First-principles data

ordered W0.25Mo0.75O3 (Pm), +1.5% [100] uniaxial strain, lateral dimensions fixed; rVV10; average nearest-neighbour interatomic distance 1.783 angstrom; shortest center-to-vertex distance in the Mo coordination polyhedron 1.689 angstrom; maximum distance from Mo to its first-shell neighbors 2.225 angstrom
3R-WS2 (R3m); rVV10; computed band-gap energy 0.97 eV [experiment: optical gap 2.07 eV (3R)]
Gd3AlC (Pm-3m); DFT (PBE); cell volume per atom 24.1 Å3/atom
SbSI (Pnma); DFT-LDA (remark: doubtful); hole effective mass (harmonic mean over directions) 0.560 m_e